Computed values

According to hybrid DFT (HSE06), the neutral O vacancy (2-fold site) in NaBiHf2O6 [C2/m, no. 12] (30-atom cell) has a calculated widest DOS gap near the Fermi level EF of 2.189 eV and a calculated occupied-unoccupied gap of 2.189 eV.

According to hybrid DFT (HSE06), substitutional Sn on the Pt site (next to 2 Cu and 10 Pt) in Pt7Cu [Fm-3m, no. 225] (1 in 28) (remark: doubtful) has a substitutional energy of -1.73 eV.

Experimentally, bulk ScSi (Cmcm) has a band gap of 0 eV (metallic, no gap). At the hybrid DFT (HSE06) level, the (100) surface of CrB-type ScSi [Cmcm] (7.9 Å film) shows a calculated band-gap energy of 0.00 eV.

At the hybrid DFT (HSE06) level, a Ti4SnC2P(11-20) slab [P-6m2, no. 187] (6.3 Å film) (remark: doubtful: it includes the strain energy of another functional's geometry) shows a surface energy γ of 2.37 J m-2.

At the DFT (PBEsol) level, the neutral Y vacancy in YCu6Ge2 [P4/mmm, no. 123] (36-atom cell, from the pure elements) shows an E_form of 4.09 eV.

According to DFT (PBEsol), MgCdO2 [Pmmn, no. 59] has a compression modulus of 149 GPa.

At the r2SCAN+SOC level, the neutral Pt vacancy (site 2 of 4) in Pt2GeSi [Pmc21, no. 26] (32-atom cell) shows a mean density of states in a window of roughly ±0.4 eV centred on EF of 0.258 states/eV per atom.

According to DFT (r2SCAN), a BaMgPdAl(11-20) slab [R3m, no. 160] (6.7 Å film) has a work function φ of 2.96 eV.

At the vdW-DF-C09 level, an YNbSi(0 0 1) slab [I4/mmm, no. 139] (15.5 Å film) (remark: doubtful: it includes the strain energy of another functional's geometry) shows a surface energy γ of 1.20 J m-2.

At the HSEsol level, the (10-10) surface of EuHgPb [P63mc] (4.3 Å film) shows a work function φ of 3.66 eV.

According to mBEEF, a 2D slab of Hf2ZrS4Se2 has an ionization potential of 6.72 eV.

At the PET-OMat-S (machine-learned potential) level, Hf2MnIn [P4/mmm] shows a formation energy per atom of -0.19 eV atom⁻¹.

According to DFT (PBEsol), Rb2AsOF5 [I4mm, no. 107] has a compression modulus of 19 GPa.

At the BLYP level, the neutral Sr vacancy in NaSr3TaO6 [R-3c, no. 167] (44-atom cell, from the pure elements) (remark: doubtful: it includes the strain energy of another functional's geometry) shows an E_form of 8.26 eV.

At the DFT (PBEsol) level, CuTaNbSb3 [I212121] shows a cell volume per atom of 19.2 Å³/atom.

At the hybrid DFT (HSE06) level, a Co2AgCu(1 0 0) slab [I4/mmm, no. 139] (3.6 Å film) shows a calculated band-gap energy of 0.00 eV.